Relaxed structures from a DFT study of interstitial He at the C core of the basal 30° Shockley partial in SiC (P63mc)

They can include metastable forms and reference structures, such as a clean host or a free molecule. Learned potentials proposed many of the starting structures, and made any amorphous part.

The defect in the dipole's cell (C448HeSi448), relaxed in r2SCAN:
897
Lattice="19.1785 -20.1684 -0.681 18.2296 20.1684 0.7312 0 0 12.3107" pbc="T T T"
Si 11.872 0.265 0.039
Si 20.819 -2.199 0.134
C 15.4 -0.33 0.089
C 17.268 -17.957 0.19
Si 20.832 -17.332 0.193
C 20.885 -15.442 0.247
C 20.898 -5.353 0.243
Si 19.106 -4.728 0.23
C 19.054 -2.833 0.16
C 24.433 -2.8 0.185
Si 15.493 -2.218 0.195
Si 26.209 -2.137 0.197
C 15.551 -15.434 0.284
Si 19.112 -14.808 0.258
C 19.14 -12.913 0.29
C 24.501 -12.926 0.313
Si 15.584 -12.287 0.324
Si 20.925 -12.289 0.291
C 15.592 -10.403 0.325
C 20.932 -10.398 0.302
Si 17.369 -9.771 0.302
Si 22.714 -9.762 0.323
C 17.362 -7.878 0.285
C 22.706 -7.861 0.317
Si 15.582 -7.26 0.299
Si 20.919 -7.244 0.284
C 15.563 -5.374 0.272
Si 13.782 -4.754 0.312
Si 24.474 -4.696 0.278
C 13.743 -2.861 0.277
Si 10.245 -2.311 0.327
C 13.805 -12.903 0.364
C 10.257 -10.389 0.427
C 26.288 -10.404 0.383
Si 12.036 -9.773 0.376
C 12.033 -7.89 0.356
Si 10.253 -7.282 0.417
Si 26.285 -7.212 0.392
C 10.249 -5.41 0.421
C 26.281 -5.3 0.358
Si 28.071 -9.769 0.45
C 28.067 -7.856 0.476
Si 8.478 -4.782 0.493
Si 29.895 -4.699 0.543
C 8.483 -2.902 0.53
Si 8.627 0.249 0.546
C 31.673 -5.351 0.596
C 29.939 -2.802 0.603
Si 4.995 -2.222 0.647
C 3.217 -2.845 0.663
Si 31.753 -2.192 0.689
C 5.068 -0.327 0.742
C 31.879 -0.297 0.835
Si 3.32 0.312 0.773
Si 35.419 0.321 0.836
Si 30.142 0.344 0.909
C 3.422 2.203 0.87
Si 7.045 2.789 0.934
C 8.837 2.114 0.981
C 30.202 2.243 1.024
Si 33.738 2.846 0.96
C 7.088 4.686 0.994
Si 5.301 5.339 0.963
Si 7.111 7.86 1.039
Si 28.48 2.972 1.141
Si 10.699 5.296 1.121
Si 32.017 5.375 1.069
C 10.69 7.211 1.123
C 28.49 4.828 1.163
Si 26.71 5.422 1.24
C 26.708 7.299 1.231
Si 12.473 7.852 1.206
Si 28.488 7.906 1.172
C 12.465 9.753 1.216
Si 24.926 10.401 1.227
C 24.928 12.282 1.222
Si 12.472 12.922 1.247
C 24.999 2.253 1.315
C 12.499 4.682 1.26
C 23.183 4.754 1.322
Si 16.079 5.349 1.329
Si 21.405 5.373 1.343
C 16.053 7.246 1.284
C 21.384 7.265 1.309
Si 17.829 7.876 1.304
Si 23.154 7.898 1.284
C 17.818 9.765 1.292
C 23.15 9.777 1.265
Si 14.249 10.389 1.261
Si 19.597 10.399 1.292
C 14.253 12.29 1.281
C 19.603 12.293 1.298
Si 17.827 12.915 1.307
Si 23.158 12.909 1.268
C 17.852 14.805 1.338
C 23.173 14.792 1.299
Si 16.08 15.438 1.337
Si 21.408 15.431 1.335
Si 25.074 0.353 1.437
C 14.345 2.189 1.425
C 19.708 2.216 1.429
Si 12.528 2.783 1.36
Si 17.92 2.837 1.428
Si 23.224 2.866 1.372
C 17.867 4.726 1.359
C 16.131 17.334 1.398
Si 17.92 17.964 1.415
C 23.344 -0.297 1.527
Si 19.809 0.321 1.536
C 18 19.859 1.493
C 18.062 -0.321 1.577
Si 14.459 0.297 1.603
C 19.929 -17.959 1.718
Si 18.165 -17.328 1.737
C 16.395 -2.846 1.734
C 21.731 -2.822 1.696
Si 18.152 -2.21 1.687
Si 23.502 -2.181 1.689
C 12.677 -0.346 1.706
C 18.214 -15.439 1.792
Si 16.445 -14.805 1.823
Si 21.791 -14.815 1.796
C 21.818 -12.916 1.827
Si 18.251 -12.289 1.834
Si 23.606 -12.293 1.849
C 18.26 -10.401 1.839
Si 20.039 -9.767 1.838
C 14.694 -7.879 1.847
C 20.031 -7.871 1.824
Si 18.248 -7.252 1.817
C 18.226 -5.364 1.781
C 23.582 -5.334 1.819
Si 16.442 -4.738 1.793
Si 21.783 -4.718 1.776
C 27.207 -2.721 1.816
Si 12.831 -2.228 1.81
C 16.47 -12.912 1.854
Si 12.924 -12.274 1.913
C 12.927 -10.396 1.906
C 23.61 -10.396 1.868
Si 14.702 -9.77 1.867
Si 25.394 -9.76 1.913
C 25.388 -7.848 1.92
Si 12.913 -7.263 1.883
Si 23.598 -7.23 1.861
C 12.893 -5.376 1.867
Si 11.113 -4.75 1.942
Si 27.191 -4.655 1.903
C 11.065 -2.819 1.948
He 10.251 0.096 1.938
Si 9.364 -9.773 1.974
C 9.362 -7.896 1.961
Si 7.589 -7.274 2.021
Si 28.965 -7.224 2.033
C 7.598 -5.397 2.043
C 28.975 -5.318 2.05
Si 5.837 -4.749 2.103
Si 7.661 -2.254 2.112
Si 29.051 -2.159 2.143
Si 32.581 -4.723 2.159
C 5.874 -2.856 2.16
C 32.631 -2.825 2.226
Si 2.345 -2.208 2.213
C 7.815 -0.362 2.182
Si 34.43 -2.201 2.265
C 2.416 -0.314 2.29
Si 0.664 0.319 2.314
Si 6.02 0.286 2.273
Si 27.636 0.551 2.347
C 34.519 -0.306 2.364
Si 32.761 0.33 2.401
C 6.121 2.175 2.441
Si 4.341 2.82 2.427
C 29.274 -0.293 2.454
C 32.844 2.22 2.494
C 4.392 4.714 2.486
Si 9.78 2.729 2.62
Si 31.092 2.862 2.565
C 9.791 4.645 2.624
C 31.125 4.751 2.614
Si 8 5.309 2.557
C 8.008 7.221 2.583
C 27.62 2.37 2.705
Si 29.37 5.42 2.694
C 29.376 7.297 2.703
Si 9.793 7.849 2.652
C 9.787 9.755 2.679
Si 11.569 10.392 2.745
Si 25.852 2.919 2.825
C 25.828 4.792 2.798
Si 13.397 5.329 2.8
Si 24.055 5.398 2.845
C 13.376 7.23 2.76
C 24.043 7.283 2.821
Si 15.155 7.866 2.811
Si 20.494 7.885 2.846
Si 25.818 7.905 2.777
C 15.144 9.759 2.806
C 20.486 9.771 2.829
C 25.815 9.779 2.758
Si 16.926 10.394 2.828
Si 22.262 10.403 2.809
C 11.569 12.3 2.771
C 16.931 12.291 2.841
C 22.267 12.291 2.81
Si 15.152 12.915 2.83
Si 20.495 12.915 2.838
C 11.614 2.134 2.907
C 22.358 2.23 2.93
C 15.193 4.713 2.869
C 20.528 4.737 2.894
Si 18.747 5.361 2.891
C 18.722 7.255 2.85
C 15.177 14.807 2.861
C 20.515 14.802 2.868
Si 18.748 15.436 2.886
C 18.793 17.33 2.943
C 26.055 -0.247 2.99
Si 22.448 0.336 3.047
C 17.041 2.206 2.977
Si 15.243 2.824 2.952
Si 20.578 2.848 2.953
C 15.41 -0.334 3.137
C 20.702 -0.311 3.094
Si 17.155 0.311 3.092
C 19.052 -2.834 3.24
Si 20.816 -2.199 3.214
C 17.268 -17.956 3.267
Si 20.834 -17.333 3.269
C 20.886 -15.442 3.325
Si 19.112 -14.809 3.336
C 15.564 -5.375 3.347
C 20.897 -5.353 3.322
Si 19.105 -4.729 3.309
C 13.745 -2.865 3.335
C 24.449 -2.787 3.262
Si 15.495 -2.222 3.261
Si 26.237 -2.117 3.28
Si 11.832 0.255 3.339
C 15.552 -15.434 3.361
C 13.806 -12.903 3.441
C 19.14 -12.913 3.367
C 24.499 -12.923 3.39
Si 15.585 -12.287 3.4
Si 20.925 -12.289 3.368
C 15.592 -10.403 3.399
C 20.932 -10.398 3.379
Si 17.369 -9.771 3.379
Si 22.714 -9.763 3.401
C 12.033 -7.89 3.433
C 17.362 -7.879 3.361
C 22.706 -7.862 3.395
Si 15.583 -7.26 3.376
Si 20.918 -7.244 3.362
C 26.283 -5.3 3.434
Si 13.784 -4.756 3.385
Si 24.48 -4.69 3.355
C 10.256 -10.388 3.505
C 26.288 -10.404 3.461
Si 12.037 -9.773 3.451
Si 28.071 -9.769 3.528
Si 10.253 -7.284 3.485
Si 26.285 -7.212 3.468
C 10.248 -5.411 3.491
C 28.067 -7.856 3.553
Si 8.477 -4.786 3.582
Si 29.893 -4.7 3.625
C 8.475 -2.91 3.643
Si 10.232 -2.309 3.605
C 31.672 -5.351 3.674
C 3.218 -2.844 3.735
C 29.935 -2.804 3.693
Si 4.997 -2.221 3.716
Si 31.747 -2.187 3.773
C 5.078 -0.326 3.789
Si 3.325 0.312 3.831
Si 8.592 0.263 3.845
C 31.859 -0.293 3.932
Si 35.421 0.321 3.914
C 3.425 2.202 3.946
Si 30.102 0.353 4.004
Si 7.033 2.803 4.019
Si 33.738 2.847 4.037
Si 5.298 5.343 4.041
C 8.81 2.14 4.084
C 30.204 2.241 4.108
C 7.081 4.695 4.073
Si 32.018 5.375 4.146
Si 7.111 7.86 4.117
C 10.229 -0.497 4.195
Si 28.474 2.929 4.228
C 28.486 4.804 4.244
Si 10.701 5.296 4.197
C 10.691 7.211 4.199
Si 28.487 7.908 4.25
C 12.505 4.69 4.332
Si 26.712 5.416 4.318
C 26.709 7.296 4.309
Si 12.474 7.852 4.283
C 12.465 9.753 4.293
C 23.15 9.778 4.342
Si 14.249 10.389 4.339
Si 24.927 10.402 4.304
C 24.929 12.283 4.298
Si 12.472 12.922 4.325
Si 23.158 12.91 4.344
C 24.999 2.262 4.389
Si 12.541 2.799 4.429
Si 23.225 2.867 4.447
C 17.866 4.725 4.438
C 23.183 4.755 4.399
Si 16.077 5.348 4.407
Si 21.405 5.374 4.42
C 16.052 7.245 4.362
C 21.384 7.266 4.387
Si 17.828 7.876 4.382
Si 23.154 7.898 4.361
C 17.818 9.765 4.37
Si 19.597 10.399 4.369
C 14.253 12.29 4.359
C 19.603 12.292 4.376
Si 17.827 12.915 4.385
C 17.852 14.804 4.416
C 23.173 14.793 4.371
Si 16.08 15.438 4.415
Si 21.409 15.432 4.41
Si 25.114 0.37 4.498
C 14.362 2.191 4.498
C 19.706 2.216 4.508
Si 17.918 2.835 4.507
C 16.131 17.333 4.476
Si 17.921 17.964 4.493
C 23.365 -0.288 4.587
Si 19.801 0.32 4.616
C 18.001 19.859 4.572
C 18.046 -0.32 4.658
Si 14.552 0.298 4.672
C 19.931 -17.96 4.795
Si 18.166 -17.329 4.815
C 16.386 -2.843 4.813
C 21.735 -2.82 4.771
Si 18.146 -2.209 4.766
Si 23.507 -2.173 4.762
C 12.868 -0.37 4.777
C 18.214 -15.439 4.87
Si 16.445 -14.805 4.901
Si 21.788 -14.811 4.874
C 16.47 -12.911 4.932
C 21.817 -12.914 4.905
Si 18.251 -12.289 4.911
Si 23.605 -12.294 4.928
C 18.259 -10.401 4.917
C 23.61 -10.396 4.946
Si 14.707 -9.776 4.944
Si 20.038 -9.768 4.916
C 14.706 -7.893 4.925
C 20.03 -7.872 4.902
Si 18.246 -7.252 4.894
Si 23.598 -7.23 4.937
C 12.929 -5.418 4.945
C 18.223 -5.364 4.859
C 23.583 -5.335 4.894
Si 16.438 -4.737 4.872
Si 21.785 -4.716 4.852
C 27.198 -2.731 4.897
Si 12.88 -2.264 4.888
Si 12.924 -12.273 4.99
C 12.928 -10.395 4.983
Si 25.394 -9.76 4.991
C 9.365 -7.889 5.039
C 25.388 -7.848 4.997
Si 12.931 -7.285 4.961
Si 11.155 -4.836 5.018
Si 27.189 -4.658 4.982
C 11.171 -3.007 5.023
Si 9.366 -9.769 5.052
Si 7.588 -7.276 5.099
Si 28.965 -7.226 5.111
C 7.59 -5.403 5.122
C 28.973 -5.322 5.129
Si 5.828 -4.755 5.181
Si 32.582 -4.724 5.235
C 5.842 -2.869 5.24
Si 7.601 -2.251 5.196
Si 29.022 -2.148 5.222
C 32.636 -2.828 5.302
Si 2.352 -2.209 5.29
Si 34.432 -2.201 5.341
C 7.613 -0.358 5.294
C 2.434 -0.313 5.367
C 34.526 -0.306 5.438
Si 0.672 0.318 5.391
Si 5.926 0.303 5.364
C 29.161 -0.262 5.515
Si 32.773 0.331 5.469
C 6.099 2.188 5.522
Si 4.331 2.832 5.507
C 32.848 2.221 5.572
Si 31.096 2.864 5.639
C 4.387 4.721 5.564
Si 8.002 5.309 5.635
Si 9.801 2.739 5.686
C 9.797 4.652 5.701
C 31.126 4.753 5.69
C 8.008 7.221 5.662
Si 9.793 7.848 5.73
C 27.591 2.373 5.778
Si 29.371 5.422 5.763
C 13.375 7.229 5.84
C 29.377 7.298 5.777
C 9.787 9.754 5.756
C 25.816 9.781 5.835
Si 11.569 10.392 5.823
C 11.569 12.299 5.849
C 10.247 -0.518 5.905
Si 25.838 2.929 5.899
C 15.191 4.713 5.95
C 25.822 4.799 5.877
Si 13.395 5.327 5.882
Si 24.052 5.401 5.922
C 18.722 7.255 5.928
C 24.042 7.285 5.898
Si 15.154 7.865 5.889
Si 20.494 7.885 5.924
Si 25.818 7.906 5.853
C 15.144 9.758 5.884
C 20.486 9.771 5.907
Si 16.925 10.394 5.906
Si 22.263 10.404 5.886
C 16.931 12.29 5.919
C 22.268 12.293 5.887
Si 15.153 12.914 5.907
Si 20.495 12.916 5.915
C 15.178 14.806 5.938
C 20.517 14.803 5.946
C 25.948 -0.285 6.046
C 11.64 2.152 5.959
C 22.362 2.23 6.008
Si 15.239 2.823 6.034
Si 20.581 2.848 6.03
C 20.53 4.736 5.971
Si 18.747 5.361 5.968
Si 18.749 15.436 5.964
C 18.796 17.331 6.021
Si 22.46 0.336 6.114
Si 27.59 0.555 6.141
C 17.039 2.206 6.059
C 20.71 -0.311 6.167
Si 11.873 0.263 6.217
Si 17.153 0.312 6.191
C 17.268 -17.957 6.345
Si 20.832 -17.332 6.348
C 19.054 -2.834 6.315
C 24.433 -2.8 6.341
Si 20.819 -2.199 6.29
C 15.406 -0.33 6.25
C 15.551 -15.434 6.44
C 20.886 -15.442 6.403
Si 19.112 -14.808 6.414
C 19.14 -12.913 6.445
Si 20.925 -12.289 6.446
C 17.363 -7.879 6.44
Si 20.919 -7.244 6.439
C 15.564 -5.376 6.428
C 20.898 -5.353 6.398
Si 19.106 -4.729 6.385
Si 24.474 -4.696 6.434
C 13.747 -2.865 6.436
Si 15.496 -2.22 6.352
Si 26.209 -2.137 6.352
C 13.805 -12.903 6.519
C 24.501 -12.927 6.468
Si 15.584 -12.288 6.48
C 15.592 -10.403 6.48
C 20.932 -10.398 6.457
C 26.288 -10.404 6.539
Si 12.037 -9.774 6.531
Si 17.369 -9.772 6.457
Si 22.714 -9.762 6.478
C 12.033 -7.892 6.512
C 22.706 -7.861 6.472
Si 15.583 -7.261 6.454
Si 26.285 -7.212 6.547
C 26.281 -5.3 6.514
Si 13.784 -4.757 6.469
Si 10.251 -2.319 6.496
C 10.257 -10.389 6.582
Si 28.071 -9.769 6.606
C 28.067 -7.856 6.632
Si 10.253 -7.285 6.572
C 10.25 -5.413 6.576
Si 8.479 -4.785 6.649
Si 29.895 -4.699 6.698
C 8.487 -2.907 6.688
Si 8.666 0.246 6.745
C 31.673 -5.351 6.751
C 3.217 -2.845 6.818
C 29.939 -2.802 6.758
Si 4.995 -2.222 6.802
Si 31.753 -2.192 6.844
C 5.069 -0.327 6.899
Si 3.321 0.312 6.928
C 31.879 -0.297 6.991
Si 35.418 0.321 6.991
C 3.422 2.203 7.026
Si 30.142 0.344 7.064
C 8.847 2.114 7.143
Si 7.049 2.786 7.09
Si 33.738 2.846 7.115
C 7.089 4.684 7.149
Si 5.302 5.338 7.118
C 30.202 2.243 7.18
Si 32.017 5.375 7.224
Si 7.111 7.86 7.195
Si 28.48 2.972 7.297
C 28.49 4.828 7.318
Si 10.699 5.296 7.277
C 10.69 7.211 7.279
Si 28.488 7.906 7.327
C 12.499 4.684 7.415
Si 26.71 5.421 7.395
C 16.053 7.246 7.439
C 26.708 7.299 7.387
Si 12.473 7.853 7.361
Si 23.154 7.898 7.439
C 12.465 9.753 7.371
C 17.818 9.765 7.447
C 23.15 9.777 7.42
Si 14.249 10.389 7.417
Si 19.597 10.399 7.447
Si 24.926 10.4 7.382
C 14.253 12.29 7.436
C 24.928 12.282 7.377
Si 12.472 12.922 7.403
Si 23.158 12.909 7.423
C 24.999 2.253 7.471
Si 12.526 2.786 7.512
Si 23.225 2.865 7.527
C 17.867 4.726 7.515
C 23.183 4.754 7.478
Si 16.079 5.35 7.484
Si 21.405 5.373 7.498
C 21.384 7.265 7.465
Si 17.829 7.876 7.46
C 19.603 12.293 7.453
Si 17.827 12.915 7.462
C 17.851 14.805 7.493
C 23.173 14.792 7.453
Si 16.08 15.438 7.492
Si 21.409 15.431 7.49
Si 25.075 0.353 7.592
C 14.343 2.189 7.58
C 19.709 2.216 7.584
Si 17.921 2.837 7.584
C 16.13 17.334 7.554
Si 17.92 17.964 7.57
C 17.999 19.859 7.648
C 18.065 -0.322 7.734
C 23.344 -0.297 7.682
Si 19.811 0.321 7.692
Si 18.153 -2.21 7.843
Si 23.502 -2.181 7.845
Si 14.457 0.298 7.76
C 19.928 -17.959 7.873
Si 18.164 -17.328 7.892
C 18.214 -15.439 7.947
C 18.227 -5.365 7.936
Si 16.443 -4.739 7.949
Si 21.783 -4.718 7.931
C 16.397 -2.847 7.89
C 21.731 -2.822 7.851
C 12.668 -0.353 7.857
Si 16.445 -14.805 7.978
Si 21.791 -14.815 7.951
C 16.47 -12.912 8.009
C 21.818 -12.916 7.983
Si 18.251 -12.289 7.989
Si 23.606 -12.294 8.005
C 18.26 -10.401 7.995
C 23.61 -10.396 8.023
Si 14.702 -9.771 8.022
Si 20.039 -9.768 7.993
C 14.695 -7.881 8.002
C 20.031 -7.872 7.98
Si 12.914 -7.266 8.039
Si 18.248 -7.253 7.972
Si 23.598 -7.23 8.016
C 12.895 -5.38 8.023
C 23.582 -5.334 7.975
C 27.207 -2.721 7.971
Si 12.831 -2.236 7.966
Si 12.924 -12.274 8.069
C 12.928 -10.397 8.061
Si 9.364 -9.774 8.13
Si 25.394 -9.76 8.068
C 9.362 -7.898 8.117
C 25.388 -7.848 8.075
Si 11.115 -4.76 8.098
Si 27.191 -4.655 8.059
C 11.07 -2.835 8.105
Si 7.589 -7.276 8.176
Si 28.965 -7.224 8.188
C 7.597 -5.401 8.198
C 28.975 -5.318 8.206
Si 5.837 -4.75 8.258
Si 32.581 -4.723 8.314
C 5.873 -2.856 8.315
Si 7.662 -2.26 8.268
Si 29.051 -2.159 8.299
C 7.82 -0.368 8.341
C 32.631 -2.825 8.382
Si 2.344 -2.209 8.368
Si 34.43 -2.201 8.42
C 2.414 -0.314 8.444
Si 6.02 0.287 8.427
C 34.519 -0.306 8.519
Si 0.663 0.319 8.468
Si 27.636 0.551 8.502
C 29.274 -0.293 8.609
Si 32.761 0.33 8.556
C 6.123 2.174 8.596
C 32.844 2.22 8.65
Si 4.341 2.82 8.582
C 4.393 4.713 8.641
Si 31.092 2.862 8.721
Si 8 5.309 8.713
C 8.008 7.221 8.739
Si 9.781 2.727 8.773
C 9.791 4.645 8.78
C 31.125 4.751 8.769
Si 29.37 5.42 8.849
Si 9.793 7.849 8.807
C 9.787 9.755 8.834
C 27.62 2.37 8.86
C 13.376 7.23 8.916
C 29.376 7.297 8.858
Si 25.818 7.905 8.932
C 25.815 9.778 8.913
Si 11.569 10.392 8.9
C 11.569 12.3 8.927
Si 25.852 2.919 8.98
C 15.192 4.713 9.024
C 20.528 4.737 9.049
C 25.828 4.792 8.953
Si 13.396 5.329 8.956
Si 18.747 5.361 9.046
Si 24.055 5.398 9
C 18.722 7.255 9.006
C 24.043 7.283 8.976
Si 15.155 7.866 8.966
Si 20.494 7.885 9.001
C 15.144 9.759 8.962
C 20.486 9.771 8.984
Si 16.926 10.394 8.984
Si 22.262 10.403 8.964
C 16.931 12.291 8.997
C 22.267 12.291 8.965
Si 15.152 12.915 8.985
Si 20.495 12.915 8.993
C 15.177 14.807 9.016
C 20.515 14.801 9.023
Si 18.748 15.436 9.041
C 26.055 -0.247 9.145
C 11.608 2.135 9.053
C 17.04 2.206 9.132
C 22.358 2.23 9.086
Si 15.241 2.824 9.107
Si 20.579 2.848 9.109
C 18.792 17.33 9.098
C 20.703 -0.311 9.25
Si 17.154 0.31 9.246
Si 22.448 0.336 9.202
C 15.408 -0.335 9.29
C 17.268 -17.956 9.422
Si 20.833 -17.332 9.424
C 19.053 -2.834 9.396
C 24.449 -2.787 9.417
Si 15.495 -2.223 9.416
Si 20.817 -2.199 9.37
Si 26.237 -2.117 9.436
C 15.552 -15.434 9.517
C 20.886 -15.442 9.48
Si 19.112 -14.809 9.491
C 19.14 -12.913 9.523
C 24.499 -12.924 9.546
Si 20.925 -12.289 9.523
C 20.932 -10.398 9.535
Si 17.369 -9.772 9.534
C 17.363 -7.879 9.516
Si 15.583 -7.261 9.532
Si 20.918 -7.244 9.517
C 15.564 -5.376 9.502
C 20.897 -5.354 9.477
Si 13.784 -4.758 9.54
Si 19.106 -4.729 9.464
Si 24.48 -4.69 9.511
C 13.745 -2.868 9.49
Si 11.793 0.253 9.45
C 13.806 -12.903 9.596
Si 15.585 -12.287 9.556
C 15.592 -10.403 9.555
C 26.288 -10.404 9.616
Si 12.037 -9.774 9.607
Si 22.714 -9.763 9.556
C 12.033 -7.892 9.589
C 22.706 -7.862 9.55
Si 10.253 -7.286 9.64
Si 26.285 -7.212 9.623
C 10.248 -5.416 9.646
C 26.283 -5.3 9.589
C 10.256 -10.388 9.66
Si 28.071 -9.769 9.683
C 28.067 -7.856 9.709
Si 8.476 -4.791 9.737
Si 10.229 -2.318 9.747
C 31.672 -5.351 9.829
Si 29.893 -4.7 9.78
C 8.473 -2.918 9.796
C 29.935 -2.804 9.848
C 3.216 -2.845 9.889
Si 4.994 -2.222 9.87
Si 31.747 -2.187 9.929
C 5.071 -0.327 9.938
Si 3.321 0.312 9.984
Si 8.591 0.259 9.979
C 31.859 -0.293 10.087
Si 35.421 0.321 10.069
C 3.424 2.202 10.1
Si 30.102 0.352 10.16
C 8.81 2.136 10.236
Si 7.034 2.801 10.175
Si 33.738 2.846 10.192
C 7.081 4.694 10.229
Si 5.298 5.343 10.196
C 10.216 -0.51 10.306
C 30.205 2.241 10.264
Si 32.018 5.375 10.301
Si 7.111 7.86 10.272
Si 28.474 2.929 10.384
C 28.486 4.804 10.4
Si 10.7 5.296 10.351
C 10.691 7.211 10.355
Si 12.473 7.852 10.438
Si 28.487 7.908 10.405
C 12.465 9.752 10.449
C 24.999 2.262 10.545
C 12.504 4.688 10.486
Si 26.712 5.416 10.474
C 16.052 7.245 10.517
C 21.384 7.266 10.542
C 26.709 7.296 10.464
Si 17.828 7.876 10.538
Si 23.154 7.898 10.517
C 17.818 9.765 10.525
C 23.15 9.777 10.498
Si 14.249 10.389 10.494
Si 19.597 10.399 10.525
Si 24.927 10.401 10.459
C 14.253 12.29 10.514
C 19.603 12.292 10.531
C 24.929 12.283 10.454
Si 12.472 12.922 10.48
Si 17.827 12.915 10.54
Si 23.158 12.909 10.499
C 23.173 14.792 10.526
Si 12.538 2.796 10.583
Si 23.225 2.867 10.602
C 17.865 4.725 10.593
C 23.183 4.755 10.555
Si 16.077 5.348 10.562
Si 21.405 5.374 10.575
C 17.852 14.804 10.571
Si 16.08 15.438 10.57
Si 21.408 15.431 10.565
C 16.131 17.333 10.631
Si 17.92 17.964 10.648
C 23.365 -0.288 10.743
Si 25.114 0.37 10.653
C 14.359 2.191 10.652
C 19.706 2.215 10.663
Si 17.917 2.835 10.662
C 18 19.859 10.727
C 18.045 -0.32 10.812
Si 14.54 0.297 10.821
Si 19.8 0.32 10.771
C 21.736 -2.82 10.926
Si 18.145 -2.209 10.921
Si 23.507 -2.174 10.917
C 12.85 -0.368 10.905
C 19.931 -17.96 10.951
Si 18.165 -17.329 10.97
C 18.214 -15.439 11.025
Si 21.788 -14.811 11.029
Si 18.246 -7.252 11.05
C 18.223 -5.364 11.014
C 23.583 -5.335 11.049
Si 16.437 -4.737 11.027
Si 21.785 -4.716 11.007
C 16.385 -2.843 10.968
Si 12.875 -2.262 11.037
Si 16.445 -14.805 11.056
C 16.47 -12.911 11.087
C 21.816 -12.913 11.061
Si 12.924 -12.273 11.146
Si 18.251 -12.289 11.067
Si 23.605 -12.294 11.083
C 12.928 -10.395 11.139
C 18.259 -10.401 11.072
C 23.61 -10.396 11.102
Si 14.707 -9.776 11.1
Si 20.038 -9.768 11.071
Si 25.394 -9.76 11.146
C 14.706 -7.893 11.08
C 20.03 -7.871 11.058
Si 12.93 -7.285 11.116
Si 23.598 -7.23 11.092
C 12.928 -5.418 11.1
Si 27.189 -4.658 11.137
C 27.198 -2.731 11.052
Si 9.366 -9.769 11.208
C 9.365 -7.889 11.196
C 25.388 -7.847 11.152
Si 11.154 -4.836 11.172
C 11.167 -3.007 11.172
Si 7.588 -7.277 11.255
Si 28.965 -7.226 11.266
C 7.589 -5.404 11.279
C 28.973 -5.322 11.284
Si 5.826 -4.756 11.336
Si 7.596 -2.255 11.345
Si 32.582 -4.724 11.391
C 5.838 -2.871 11.394
Si 2.352 -2.209 11.446
Si 29.022 -2.148 11.377
C 7.595 -0.362 11.422
C 32.636 -2.828 11.457
Si 34.432 -2.201 11.496
C 2.433 -0.313 11.521
Si 0.671 0.318 11.546
Si 5.914 0.303 11.512
C 34.526 -0.306 11.594
Si 32.773 0.331 11.625
C 29.161 -0.262 11.67
C 6.096 2.188 11.675
C 32.848 2.221 11.727
Si 4.329 2.832 11.662
C 4.386 4.721 11.719
Si 9.797 2.739 11.841
Si 31.096 2.864 11.795
C 31.126 4.752 11.846
Si 8.002 5.31 11.79
C 8.008 7.222 11.817
C 27.591 2.373 11.933
C 9.797 4.652 11.856
Si 29.371 5.422 11.918
C 29.377 7.298 11.933
Si 9.793 7.848 11.885
C 9.787 9.754 11.912
C 10.232 -0.506 12.014
C 25.822 4.799 12.032
Si 13.394 5.324 12.037
C 13.374 7.228 11.995
Si 15.154 7.865 12.044
Si 25.818 7.906 12.009
C 15.144 9.758 12.039
C 25.816 9.781 11.991
Si 11.569 10.392 11.978
Si 22.263 10.403 12.042
C 11.569 12.299 12.004
C 22.268 12.292 12.043
C 11.638 2.155 12.115
Si 25.838 2.93 12.055
C 15.191 4.712 12.105
C 20.529 4.736 12.126
Si 18.747 5.361 12.123
Si 24.052 5.401 12.078
C 18.722 7.255 12.083
C 24.042 7.285 12.054
Si 20.494 7.885 12.079
C 20.486 9.771 12.062
Si 16.925 10.394 12.061
C 16.931 12.29 12.074
Si 15.153 12.914 12.063
Si 20.495 12.915 12.071
C 15.178 14.806 12.094
C 20.517 14.802 12.101
Si 18.749 15.436 12.119
C 25.948 -0.285 12.202
C 17.038 2.206 12.214
C 22.361 2.23 12.163
Si 15.238 2.823 12.188
Si 20.58 2.847 12.186
C 18.796 17.331 12.176
C 20.71 -0.311 12.322
Si 17.149 0.311 12.343
Si 22.459 0.336 12.27
Si 27.59 0.554 12.296
